According to DFT-r2SCAN, Mo (Im-3m) (in tension along [111], other stresses relaxed) (remark: past the first instability in r2SCAN) has a shortest Mo–Mo bond length at peak stress among bonds present in the unstrained crystal of 2.66 Å and a maximum Mo-Mo distance at maximum stress among pairs that are neighbors at zero strain of 3.41 Å.
At the DFT-r2SCAN level, the (32-51) boundary between twin-related grains of WC-type MoP shows a nearest-neighbor Mo-Mo distance (shortest) of 2.61 Å, a minimum Mo-P internuclear distance of 2.27 Å and a nearest-neighbor P-P distance (shortest) of 2.50 Å.